compound & symmetry & case & theory & remark & result \\
\hline
monoclinic Li4 Mg1 & C2/m & - & r²SCAN & - & calculated energy band gap 0.00 eV \\
TaWN2 & Pmm2 & under +1% of biaxial strain in the (010) plane ({11-20} on the underlying hexagonal axes) & r²SCAN & - & mean density of states in a window of roughly ±0.4 eV centred on E_F 0.389 states/eV per atom \\
rhombohedral Li1 Na1 Nb1 O6 Sb1 & R3 & - & MACE-MPA-0 (machine-learned potential) & - & volume 11.6 Å³ per atom \\
orthorhombic Co1 Cu1 Ni1 Rh1 & Pmm2 & - & PBE & - & net magnetic moment μ 0.83 μ_B/atom \\
cubic boron arsenide (1 1 0) surface & - & film thickness 10.2 Å & HSE06 & - & IP 5.62 eV \\
cubic Ga3 N4 Sc1 & Pm3̄m & - & PET-OMAD-S (machine-learned potential) & - & volume 10.0 Å³ per atom \\
monoclinic Bi1 Sb3 Se3 Te3 & Cm & two-dimensional structure, 1L & HSE06@PBE & doubtful & IP 5.09 eV \\
rhombohedral Al1 Mg1 & R3̄m & substitutional tin impurity at the aluminum site (Sn_Al), 1-in-16 replacement & r²SCAN & - & mean density of states in a window of roughly ±0.4 eV centred on E_F 0.414 states/eV per atom \\
rhombohedral Li1 Sc1 Te2 (112̄0) surface & R3m & film thickness 6.9 Å & HSE06 & - & IP 5.72 eV \\
trigonal C1 Ge1 Si4 (112̄0) surface & P3m1 & film thickness 5.4 Å & MS2 & - & mean density of states in a window of roughly ±0.2 eV centred on E_F 0.201 states/eV per atom \\
monoclinic Ge1 O6 Te2 (0 1 0) surface & P2₁/c & film thickness 13.8 Å & HSE06@PBE & - & calculated lowest direct band-gap energy E_dir 4.022 eV \\
triclinic cesium strontium iodide & P1 & - & PBEsol & doubtful & hole eff. mass (directional harmonic avg.) 1.520 m0 \\
tetragonal C1 Mo1 N2 Nb3 (1 0 0) surface & I4mm & film thickness 8.7 Å & PBEsol & - & mean density of states in a window of roughly ±0.2 eV centred on E_F 0.618 states/eV per atom \\
monoclinic Cd3 Hg1 S1 Te3 & Pm & substitutional antimony impurity at the tellurium site (Sb_Te) (site 2 of 3), 1-in-12 replacement & PBEsol & doubtful: the moment doesn't fit the electron count, so bands are partly filled on this k-mesh & total spin moment m_s of the cell 0.745 Bohr magnetons; maximum local spin moment 0.112 Bohr magnetons \\
zinc-blende magnesium selenide (1 1 0) surface & F4̄3m & film thickness 8.4 Å & PBEsol & - & electron affinity χ 3.55 eV \\
orthorhombic Si4 Ta1 Ti1 W2 & Pmm2 & - & r²SCAN & doubtful: it includes the strain energy of another functional's geometry & E_form -0.18 eV/atom \\